Computed values

Within r2SCAN+rVV10, tetragonal RbBa2BiO [P4/mmm] (remark: with spin-orbit coupling) is found to have an E_hull (compound itself excluded from the hull) of 42 meV per atom.

cubic CuNb4S8 (100) [F-43m] was studied in PBEsol, where its work function Φ equals 5.11 eV.

Within vdW-DF-cx, rhombohedral ScIn2Se4 [R-3m] is found to have an exfoliation energy (E_exf) of 21.4 meV/Å².

orthorhombic Zr4Mn3Fe3Co2 [Amm2] was studied in r²SCAN, where its theoretical density equals 7.38 g cm⁻³, its E_hull (compound itself excluded from the hull) equals 23 meV per atom, its E_coh per atom equals 4.86 eV/atom and its Fermi-level density of states equals 0.41 per eV per atom.